Simulation summary

According to r²SCAN, Al₂SeSH₂ (space group P1) (remark: doubtful) has a mh* (harmonic average over directions) of 2.613 m0.
According to r²SCAN, RuSi (ruthenium monosilicide) (space group P2₁/c) has a D_calc of 8.293 g/cc, a ⟨dNN⟩ of 2.416 angstrom, an a-axis lattice constant of 4.582 angstrom, a cell length b of 4.629 angstrom, a c-axis lattice parameter of 5.412 angstrom and a conventional unit-cell parameter β of 115.7 °. When RuSi (cubic) is measured, the density is 8.246 g/cm³.
At the r2SCAN-L level, LaAu2Zn2 (space group I4/mmm) (+0.5% uniaxial strain along [001]) shows a density of states within about 0.2 eV of the Fermi energy of 0.589 states/eV per atom.
At the HISS+SOC level, ZnPt₃ (space group I4/mmm) shows a calculated Eg of 0.00 eV.
At the r²SCAN level, MoFe2ScN (space group P4/mmm) (remark: not the ground state) shows an enthalpy of formation of -0.15 eV per atom.
According to r2SCAN-L, Ga3P2As (space group P3m1) has a calculated Eg of 1.43 eV.
At the PBEsol level, ordered Mg₀.₂₅Cd₀.₇₅ (space group I4/mmm) shows a phonon-limited basal-plane resistivity at room temperature of 5.956 μΩ-cm, a c-axis resistivity due to electron-phonon scattering at room temperature of 5.768 μΩ-cm, a total EPC strength λ of 0.449 and a conduction-electron mean free path at room temperature of 14.58 nm. When Mg0.25Cd0.75 (ordered hcp, P63/mmc) is measured, the electron–phonon coupling constant is 0.33 (approximate, from point-contact EPI function, point-contact spectroscopy).
According to HSE06, SnRh₂Mn (space group I4/mmm) has an enthalpy of formation of -0.78 eV per atom.
At the PBEsol level, AlMgIrTi (space group F4̄3m) (remark: without LO-TO splitting) shows a maximum zone-center phonon frequency (no LO-TO splitting) of 371 cm⁻¹.
According to r²SCAN, Zn2Cd3SSe4 (space group Imm2) (remark: without LO-TO splitting) has a maximum zone-center phonon frequency (no LO-TO splitting) of 285 cm⁻¹.
According to r²SCAN, ordered Mg₀.₅Zn₀.₅Se (space group P3m1) (-1% uniaxial strain along [0001]) has a strain energy per atom of 0.663 meV/atom and a uniaxial normal stress (compression negative) of -0.795 GPa.
According to HSE06, AuSrO₂ (space group C2/m) has a calculated Eg of 2.90 eV.
At the HSE06 level, Ta2W3C5 (space group Amm2) shows a density of states within about 0.2 eV of the Fermi energy of 0.407 states/eV per atom.
According to LDA, CuSrSi (space group P4/nmm) has an enthalpy of formation of -0.38 eV per atom.
At the HSE06+D3(BJ) level, LuHBr₂ (space group P6₃/mmc) shows a calculated Eg of 4.56 eV.
According to r²SCAN, HgCdSeTe (space group Pm) (-1.6% uniaxial strain along [001]) (remark: without LO-TO splitting) has a maximum zone-center phonon frequency (no LO-TO splitting) of 174 cm⁻¹.